Simulation summary

## ordered TiSi0.5Ge0.5 [P21/m, No. 11]
PET-OMat-S (machine-learned potential) results
atomic volume: 15.6 Å³/atom

## Al4Pd3Ag3La2 [Amm2, No. 38], biaxially strained by -2.4% in the (100) plane
PBE results
atomic volume: 19.1 Å³/atom

## Co2Ti2SiGe [P-6m2], on the lattice of Co2Ni2SiGe
PBEsol results
magnetization M: 0.29 μB/atom

## Si3As4 [P-43m, No. 215], in the Ge3As4 lattice
PBE results
bulk modulus: 40 GPa

## ordered Sc0.5Al0.5N [C2/m, No. 12]
PBE results
atomic volume: 10.1 Å³/atom

## PtRh [P4/mmm, No. 123], biaxially strained by +1.6% in the (110) plane
PBEsol results
lattice parameter a: 2.721 Å
lattice constant c: 3.904 Å
mass density: 17.13 g/cm³
mean nearest-neighbor separation: 2.718 Å
shortest Rh–neighbor distance in the first coordination shell: 2.718 Å
maximum distance from Rh to its first-shell neighbors: 2.763 Å

## GaInCu2Se4 [I-4, No. 82], biaxially strained by +1.5% in the (110) plane
PBE results
atomic volume: 24.6 Å³/atom

## CoMn3 [P4/mmm, No. 123]
PBE results
remark: doubtful
magnetization M: 1.45 μB/atom

## LuScO3 [R-3c, No. 167]
vdW-DF2 results
remark: doubtful: it includes the strain energy of another functional's geometry
formation enthalpy: -3.66 eV per atom

## NbSiC2 [P3m1], -1.6% biaxial strain in the (0001) plane
PBE results
strain perpendicular to the (0001) plane: 1.037 %

## Sn2ZrPb3O9 [Pmm2, No. 25]
PET-OMAD-S (machine-learned potential) results
atomic volume: 13.9 Å³/atom

## Zn2Ni4Na2O7 [P42nm, No. 102]
PBE+U results
lattice parameter a: 10.75 Å
lattice constant c: 3.085 Å